Calculated properties

Q: What does r²SCAN+D3(BJ) give for ordered Zr0.5Ti0.5I4 [#5]?
A: The lattice constant a is 13.53 Å, the lattice constant b is 8.277 Å, the lattice constant c is 7.021 Å, the density is 4.874 g/cm³, the mean distance to the nearest neighbour is 2.717 Å and the β of the conventional cell is 90.48 °.